First-principles data

DFT-PBEsol gives Ti2TaVSe8 [Cmm2] a volume per atom of 21.6 A^3/atom.
PBE+D3(BJ) gives TaMo2ReS8 [Pmm2] a direction-averaged hole mass m_h (harmonic mean) of 0.724 m_e.
DFT-r2SCAN gives ZrHf7Si8 [Pmmm] (at 8 GPa) a near-Fermi-level density of states (DOS, window half-width ≈ 0.4 eV) of 0.436 states/eV per atom.
DFT (LDA) gives TiSi [Cmmm] ([001] axis strained by +1.6%, remaining dimensions unchanged) a lowest zone-center optical phonon frequency (negative if imaginary) of 121.3 1/cm.
DFT-PBEsol predicts that LiBPbO4 [I-4] has a volume per atom of 11.7 A^3/atom.
MS2 gives Mo3VSe8 [Pmm2] a calculated band gap of 0.00 eV.
DFT (LDA) gives a freestanding sheet of ZrTiTe4 (remark: doubtful) a near-Fermi-level density of states (DOS, window half-width ≈ 0.2 eV) of 0.354 states/eV per atom.
PET-OMAD-S (machine-learned potential) predicts that TaVN2 [P-6m2] (ε_biax = +1% in the (0001) plane) has a volume per atom of 9.7 A^3/atom.